With r2SCAN+rVV10, we obtain for a single Mo adatom on the Cu(111) surface whose outermost layer is one-quarter Sn (remark: functionals disagree on its spin; the added element's arrangement is assumed) a nearest-neighbor Cu distance at the lowest-energy site of 2.59 Å, an adatom height at the lowest-energy site, relative to the outermost atom of the clean surface of 1.34 Å, an atoms-in-molecules (AIM) charge at the lowest-energy site of 0.42 e and an absolute value of the Hirshfeld-projected spin moment on the adatom, most stable site of 3.65 μB.